Simulation summary

Q: What does TASK give for V_O near the SiO2/4H-SiC(11-20) interface (distance to interface 2 = 1.7 Å, in a-SiO2, Si coordination number 2) (remark: one site in one model; shallow levels aren't counted; the defect moves or rebonds away from this site)?
A: The stable charge with the Fermi level at the VBM of 4H-SiC is 2 e and the stable charge with the Fermi level at the CBM of 4H-SiC is 0.00 e.

Task: estimate the HSE06-D3(BJ)//r²SCAN+rVV10 result for the reaction HfCp(OMe)3 → Hf(C5H5)(OMe)2* + OMe* (opening one of the surface's Si-Si bonds; HfCp(OMe)3 = (cyclopentadienyl)trimethoxohafnium) on Si(100)-(2×1) with two H per dimer, one on each dimer atom (A = 1.18 nm² per cell) (remark: r2SCAN+rVV10 missed its lab check on barriers; a lower path may exist).
Answer: activation barrier (from the adsorbed state) 2.13 eV and transition-state energy (relative to the separated reactants) 1.44 eV

Q: What does HSE06 give for a Cu dopant on a Mo site (Cu_Mo) in 2H-MoS2 (P63/mmc) (remark: this charge state isn't settled)?
A: The distance from the Cu atom to its nearest neighbour, S (charge -5) is 2.27 Å and the displacement of the Cu atom from the lattice site (charge -5) is 0.49 Å.

Task: estimate the r²SCAN-D4/SMD//B3LYP-D4 result for the aqueous oxidation of the Si-Si bond of SiH(GeH3)2-SiH3 (a cluster model of SiGe) by HO2⁻ (reactants plus 3 explicit H2O, etchant conc. 1 M, multistep oxidative route) (remark: this method missed its lab check).
Answer: Gibbs energy barrier at 25 °C (largest rise from the reactants or any minimum reached first) 37.4 kJ/mol and log10 of the Eyring rate per bond in s⁻¹ (25 °C, 1 mol/L of etchant) 6.2

Task: estimate the CCSD(T)//ωB97X-D3(BJ) result for dissociative electron capture by gaseous OAc to give CH3CO⁻ and atomic oxygen (parent molecule: the neutral radical of the acetato ligand) (remark: not checked against measurements).
Answer: thermochemical threshold energy at 0 K 3.88 eV

Task: estimate the HSE06 result for a La dopant on a B site (La_B) in c-BN (remark: not converged with the cell's size).
Answer: zero phonon line (electron capture at charge +1) 4.97 eV, relaxation energy (electron capture at charge +1) 0.68 eV, mean phonon energy (electron capture at charge +1) 85 meV, lower bound on the Huang Rhys factor (electron capture at charge +1) 8.0, classical barrier to nonradiative capture (electron capture at charge +1) 6.74 eV and emission peak if radiative (electron capture at charge +1) 4.29 eV

Q: What does RPBE//rev-vdW-DF2 give for Ir(CH3C(O)CC(CH3)O)(CO)2 on Ir(111) (remark: the same calculation in rev-vdW-DF2 missed its lab check)?
A: The formation energy (against Ir(s), CH4(g), H2O(g) and H2(g)) is 10.09 eV.

Q: What does ωB97M-V//ωB97X-D3(BJ) give for the gas-phase fragmentation of TaCl2Br2⁺ to Br⁺ and neutral TaCl2Br (remark: not checked against measurements; a ground state's spin is unsure)?
A: The dissociation energy at 0 K is 8.25 eV.

Q: What does transition-state theory on r²SCAN+rVV10 give for bis(ethylcyclopentadienyl)ruthenium adsorbed on a full inhibitor layer of (dimethylamino)trimethylsilane (bound by SiMe3(NMe2) + H* → SiC3H9* + C2H7N; 3.9 per nm²), less one molecule per cell, on amorphous Ta2O5 with 4.7 OH per nm² (1.27 nm² cell) (remark: not checked against measurements; crowded by its periodic images; one patch of a glass that a learned potential made; the slab has a lower form; with estimated vibrations)?
A: The Arrhenius activation energy of molecular desorption (250 °C) is 0.61 eV, the log10 of the prefactor of molecular desorption in s⁻¹ (250 °C) is 18.2, the log10 of the rate constant of molecular desorption in s⁻¹ (150 °C) is 10.9 and the log10 of the rate constant of molecular desorption in s⁻¹ (250 °C) is 12.4.

Task: estimate the r²SCAN+rVV10 result for the coincidence interface of Cu(111) with Si-terminated 3C-SiC(111) (13:9 supercell match, relative rotation 13.9°, with the strain (-1.4% and -1.4%) applied to SiC) (remark: the same calculation in r2SCAN missed its lab check; an idealized interface; its electronic or magnetic state is unsure).
Answer: work of adhesion 3.83 J/m²

Task: estimate the r2SCAN result for the undissociated 60° dislocation in C (Fd-3m) (Burgers vector 1/2⟨110⟩, line along ⟨110⟩, glide plane (111), core structure: glide set, with a 5/7 ring and its core atoms paired along the line, dipole array with cores 12 Å apart) (remark: not checked against measurements).
Answer: core energy (core radius b) 1.165 eV/Å, line energy (core and elastic parts) 3.746 eV/Å, prelogarithmic elastic factor 1.817 eV/Å and excess volume per unit length 2.1 Å³/Å

Q: What does ωB97M-V//PBE0-D3(BJ) give for the gas-phase reaction Ge(NMe2)2(OiPr)2 → Ge(NMe2)2(OiPr) + OiPr (remark: not checked against measurements)?
A: The bond dissociation enthalpy at 298 K is 389.5 kJ/mol, the Gibbs energy of reaction at 298 K and 1 bar is 326 kJ/mol, the Gibbs energy of reaction at 500 K and 1 bar is 280 kJ/mol and the Gibbs energy of reaction at 700 K and 1 bar is 235 kJ/mol.

Q: What does r²SCAN+rVV10 give for Fe substituting for Ti at the 180° domain wall on (100) in tetragonal BaTiO3 (under SrTiO3 epitaxial constraint on a and b, charge state -1, defect at (0.5, 0.5, 0.5) in paraelectric-cell coordinates, wall area per defect 65 Å²)?
A: The shortest bond of Fe (at its best place at the wall) is 1.95 Å, the Bader charge of Fe (at its best place at the wall) is 1.82 e, the magnetic moment of Fe (at its best place at the wall) is 4.02 μB, the shortest bond of Fe (in its preferred domain) is 1.93 Å, the Bader charge of Fe (in its preferred domain) is 1.82 e and the magnetic moment of Fe (in its preferred domain) is 4.01 μB.

Task: estimate the ωB97M-V with measured sublimation enthalpies result for the reaction Mo(PhEt)2(g) + 1/4 (CH3)3CNH2(g) → Mo(s) + 11/2 CH3CCH(g) + 1/4 CH3CN(g) (PhEt: ethylbenzene) (remark: this method missed its lab check).
Answer: reaction enthalpy at 298 K 8.78 eV

Task: estimate the HSE06 result for Mg on Si's site next to P on Si's site in alpha-quartz SiO2 (P3221) (charge 0, spin 1/2, about C1 symmetry, nucleus: O with 2 Si at 1.60 to 1.62 Å, 2.57 Å from the atom with the most spin) (remark: HSE06, which gave the structure, may spread the hole too far).
Answer: principal ¹⁷O hyperfine value (smallest in size) 7.75 MHz, principal ¹⁷O hyperfine value (middle in size) 7.81 MHz, principal ¹⁷O hyperfine value (largest in size) -22.8 MHz and core-polarization part of the isotropic ¹⁷O hyperfine coupling 8.33 MHz

Q: What does HSE06 ΔSCF on r²SCAN+rVV10 geometries give for a Cl atom (in ClMoO2; bonded to Mo; accepting an H bond from N) of the adsorbed product of the step N-H* + MoO2Cl2 → N-MoO2Cl* + HCl on aminated m-HfO2(001) (3.8 μ-NH2 nm⁻², 3.8 μ-OH nm⁻²) (coverage 0.95 × 10¹⁴ cm⁻²) (remark: not checked against measurements; the surface is metastable, as it has a lower form; the product may have lower forms)?
A: The core-level Cl 2p3/2 binding-energy shift (relative to Cl bonded to Mo in gaseous MoO2Cl2) is -3.60 eV.

Task: estimate the ωB97M-V/SMD//B3LYP-D4 result for HF2⁻-induced splitting of GeH2(OH)-SnH3 (GeSn model cluster) at its Ge–Sn bond under aqueous conditions (3 more waters included explicitly, 1 mol dm⁻³ etchant, proceeds directly with no adduct) (remark: this method missed its lab check).
Answer: Gibbs energy of the reactant complex relative to the separated reactants (25 °C) 24.9 kJ/mol, Gibbs energy of the first intermediate relative to the separated reactants (with the bond broken and a new group on the center, 25 °C) 89.6 kJ/mol, Gibbs energy of the second transition state relative to the separated reactants (Ge-F forms and H transfer, 25 °C) 91.2 kJ/mol, Gibbs energy of the second intermediate relative to the separated reactants (with the bond broken and a new group on the center, 25 °C) 90.6 kJ/mol, Gibbs energy of the third transition state relative to the separated reactants (H transfer, 25 °C) 105.5 kJ/mol and Gibbs energy of the product complex relative to the separated reactants (25 °C) 9.9 kJ/mol

Q: What does LAK on r²SCAN geometries give for an O atom (bonded to 1 In, 1 Ga and 1 Zn; 2.72 Å from the defect) at interstitial H (charge -1; as H on metal; nearest metals Ga at 1.6 Å, Zn at 2.0 Å, Zn at 2.1 Å, Zn at 3.2 Å and Zn at 3.3 Å) in amorphous InGaZnO_x (In/Ga/Zn molar ratio 1/3/6) (remark: such values missed their lab check; a learned potential made the glass; usually not the lowest form at this charge)?
A: The quadrupole coupling C_Q of ¹⁷O is 3.62 MHz.

Task: estimate the BEEF-vdW on rescaled rev-vdW-DF2 geometries result for B at a subsurface interstitial site of the Al/Ni-terminated NiAl(110) surface (1.4 boron atoms per nm², in the most stable of the sites lying up to 2.15 Å under the surface) (remark: the same calculation in rev-vdW-DF2 missed its lab check on pure metals).
Answer: absorption energy (B taken from gaseous BH3 minus 3/2 H2, negative if exothermic) 0.62 eV and energy relative to B on the surface 0.69 eV

Task: estimate the transition-state theory with Eckart tunneling on ωB97M-V//ωB97X-D3(BJ) result for the gas-phase reaction HfCpCl3 + cyclo[NHSiH2NHSiH2] → Hf(cyclo[NSiH2NHSiH2])Cl3 + CpH (second reactant: a molecular model of a silazane ring of two Si; surface modeled: silicon nitride) (remark: not checked against measurements; a structure keeps a stray imaginary mode).
Answer: log10 of the reaction probability per collision (100 °C, high-pressure limit) -21.9, log10 of the reaction probability per collision (200 °C, high-pressure limit) -18.7, log10 of the reaction probability per collision (300 °C, high-pressure limit) -16.6 and log10 of the reaction probability per collision (400 °C, high-pressure limit) -15.0

Task: estimate the HSE06 (relaxed in HSE06) result for an O vacancy in amorphous In-Ga-Zn oxide (In:Ga:Zn = 1:2:1) (mean over sites) (remark: a learned potential made the glass; probably too shallow; leaves out levels buried in the valence band, so may be too shallow).
Answer: filled Kohn-Sham defect level relative to the conduction band minimum (charge 0) -1.80 eV

Q: What does r²SCAN on HSE06 geometries give for a C–Al defect pair (C_i–Al_Si) in 4H-SiC (4H polytype, charge 0, spin 1/2, on the quasi-cubic site of Si, about Cs symmetry, nucleus: C with 4 Si at 1.86 to 1.90 Å, 3.02 Å from the atom with the most spin, mean of 2 alike)?
A: The net spin on the atom (in its Voronoi cell) is 0.018 electrons.

Q: What does r²SCAN + T-matrix and Boltzmann transport give for a Fe dopant on a Sn site (Fe_Sn) in rutile SnO2 (P42/mnm) (charge state +1, 3 unpaired electrons, free-carrier scattering neglected, defect concentration 1 × 10²⁰ cm⁻³) (remark: this method missed its lab check on dopants that give free carriers; the defect's scattering is probably a little low; leaves out scattering by the defect's spin or reorientation; the change in the bonds probably reaches beyond the atoms calculated)?
A: The lattice thermal conductivity at 300 K (perpendicular to c) is 33.3 W/(m K) and the lattice thermal conductivity at 300 K (along c) is 47.1 W/(m K).

Q: What does HSE06 give for an O vacancy with added N near the interface of amorphous Al2O3 on amorphous InGa3Zn2O8 (1.1 Å into the amorphous InGa3Zn2O8 from interface 1) (remark: one site in one model; its depth differs with its charge)?
A: The net spin moment (charge state +4) is 1 μB, the length of the N atom's shortest bond, to O (charge state +4) is 1.308 Å, the intrinsic atomic orbital (IAO) charge of the N atom (charge state +4) is 0.18 e and the largest Hirshfeld spin of one atom, on N (charge state +4) is 0.55 μB.

Q: What does B2GP-PLYP-D3(BJ)//ωB97X-D3(BJ) give for the gas-phase dissociative ionization e⁻ + CF3SO3H → CF3SO2 + OH⁺ + 2 e⁻ (parent molecule: trifluoromethanesulfonic acid) (remark: not checked against measurements)?
A: The thermochemical threshold energy at 0 K is 16.57 eV.

Task: estimate the r2SCAN result for an O atom (bonded to 3 In and 1 Zn; 3.22 Å from the defect) at interstitial H (charge -1; as H on metal; nearest metals Ga at 1.8 Å, Zn at 1.9 Å, In at 2.0 Å, Ga at 3.3 Å and Zn at 3.7 Å) in amorphous InGaZnO_x (In/Ga/Zn molar ratio 2/2/1) (remark: such values missed their lab check; a learned potential made the glass; usually not the lowest form at this charge).
Answer: quadrupole coupling C_Q of ¹⁷O -2.10 MHz and field-gradient asymmetry η 0.71

Q: What does r2SCAN give for an O atom (of a hydroxyl; neighbours In at 2.24 Å (which has 6 O), In at 2.32 Å (3 O), In at 2.38 Å (6 O); H at 0.984 Å; 0.98 Å from the defect) at interstitial H (charge -1; as a hydroxyl; nearest metals In at 2.4 Å, In at 2.5 Å, In at 2.6 Å, In at 2.9 Å and In at 3.1 Å) in amorphous InGaZnO_x (In/Ga/Zn molar ratio 10/1/1) (remark: such values missed their lab check; a learned potential made the glass; it may ionize in a larger cell; metals trap two of the electrons, and in HSE06 such forms are almost never as stable as charge +1)?
A: The quadrupole coupling C_Q of ¹⁷O is -5.15 MHz and the field-gradient asymmetry η is 0.29.

Task: estimate the r2SCAN result for Mg-Ti co-doped wurtzite GaN with 8.33% Mg and 8.33% Ti on the cation sites ((0001) film, -2% epitaxial strain, one Ga40Mg4Ti4N48 SQS supercell) (remark: not checked against measurements).
Answer: longitudinal sound speed along c at open circuit 8.17 km/s

Q: What does r²SCAN on r²SCAN+rVV10 geometries give for a C atom (in C6H6Mo; bonded to H, 2 C and Mo; one of 6 alike) of reacted Mo(C6H6)2 (split into C6H6Mo (on O and Ru) and C6H6 (with no bond to the surface)) on (2×2)-O_hcp/Ru(0001) at θ_O = 0.25 (coverage 0.99 × 10¹⁴ cm⁻²) (remark: other products may be lower)?
A: The Bader charge of C (ground state) is -0.10 e, the Bader charge of C (with the core hole, counting its charge) is -1.30 e, the adsorbate's gain of Bader electrons with the core hole (which overstates the charge transfer) is 0.87 and the range of the initial-state C 1s shifts over the like atoms (highest less lowest) is 0.18 eV.

Task: estimate the RPBE-D3//r²SCAN+rVV10 result for MeOH adsorbed on bare Ge(100), with buckled dimers (p(2×2)) (associative (non-dissociative) adsorption at 0.78 nm⁻²) (remark: the same calculation in r2SCAN+rVV10 missed its lab check).
Answer: adsorption energy (negative if bound) -0.54 eV

Task: estimate the LC-ωPBE-D3(BJ)/SMD//B3LYP-D4 with no outer waters result for ligand substitution in aqueous medium ([TaO(OH)3(H2O)2] + C6H5NO2 ⇄ [TaO(C6H4NO2)(OH)2(H2O)] + 2 H2O) (ligand, in any protonation state: picolinate) (remark: not checked against measurements, and ωB97M-V/SMD's mean absolute error on binding constants is 8.1 log units).
Answer: log10 of the equilibrium constant at 25 °C 8.6

Q: What does ωB97M-V/SMD//B3LYP-D4 give for Si-O bond breaking by HF(aq) in SiO2 modeled as a Si(OH)3-OSi(OSiH3)3 cluster (microsolvated by 3 extra waters, 1 mol/L etchant, associative route) (remark: this method missed its lab check)?
A: The gas-phase electronic part of the Gibbs energy barrier at 25 °C is 5.1 kJ/mol, the continuum solvation part of the Gibbs energy barrier at 25 °C is -11.3 kJ/mol, the zero-point part of the Gibbs energy barrier at 25 °C is 10.5 kJ/mol, the thermal enthalpy part of the Gibbs energy barrier at 25 °C is -2.8 kJ/mol and the entropic (-TΔS) part of the Gibbs energy barrier at 25 °C is 58.0 kJ/mol.